Calculated properties

| Crystal | Symmetry | Case | Theory | Result |
|---|---|---|---|---|
| Ti₃Rh₆SnGe₂ | Immm, no. 71 | - | r2SCAN | electronic DOS in a window of about ±0.4 eV centered on the Fermi energy 0.488 states/eV per atom |
| Pd₃In₂Sn₃ | R3̄m, no. 166 | - | PBEsol | length of lattice vector a 6.550 Å; lattice constant c 12.88 Å; mass per unit volume 9.422 g/cm^3; average nearest-neighbor distance 2.861 Å |
| Ba₂Au₂Sn | C2/c, no. 15 | - | PBEsol | electronic DOS in a window of about ±0.2 eV centered on the Fermi energy 0.337 states/eV per atom; Voigt–Reuss–Hill shear modulus 18.64 GPa; Young's modulus (Voigt–Reuss–Hill average) 49.42 GPa; Poisson's ratio (Hill) 0.326; longitudinal wave velocity of the polycrystalline aggregate 2.819 km s⁻¹; aggregate shear-wave velocity VS 1.434 km s⁻¹ |
| Ba₂MgAgAl₄ | C2/m, no. 12 | +1.6% [010] uniaxial strain | HSE06 | computed VBM–CBM gap 0.00 eV |